DFT results

clean GaN(0001) 2x2, Ga adatom model, neutral Mg atom on Ga's site, 1.05 nm² cell | r2SCAN+rVV10 (remark: this method missed its lab check; the polar slab has an unscreened field) | segregation energy from the fifth atomic layer to an adatom's place (negative if favourable): 0.82 eV | segregation energy from the fifth atomic layer to the top atomic layer (a site that bears an adatom) (negative if favourable): -0.35 eV | segregation energy from the fifth atomic layer to the top atomic layer (a threefold site) (negative if favourable): -0.60 eV | energy of segregation to atomic layer 3 from atomic layer 5 (negative values favor segregation): -0.13 eV